Simulation summary

Task: estimate the HSE06 result for orthorhombic TlCdCl$_3$ in Pnma.
Answer: calculated minimum direct energy gap 4.30 eV

Task: estimate the r2SCAN+U result for rhombohedral NiAlF$_6$ in R$\bar{3}$.
Answer: magnetic moment per atom 0.0 μB per atom

Task: estimate the r2SCAN result for monoclinic AgZnVO$_4$ in Pc.
Answer: G 13.3 GPa

Q: What does r2SCAN give for orthorhombic BaCuSi$_2$O$_6$ in Fmmm?
A: The magnetic moment per atom is 0.0 μB per atom.